First-principles data

Q: What does PBEsol give for Li3Na2RbP2 in R-3m, no. 166?
A: The E_form is -0.41 eV/atom.

Q: What does RPA@r2SCAN give for YScAu2Si2 in P3m1?
A: The E_form is -0.76 eV/atom.

Task: estimate the r²SCAN result for TaNbCr2Mo2 in Imm2.
Answer: E_form 0.12 eV/atom

Task: estimate the RPA@PBEsol result for AlMn3Nb2 in Cmmm, no. 65 (remark: doubtful: it includes the strain energy of another functional's geometry).
Answer: E_form -0.14 eV/atom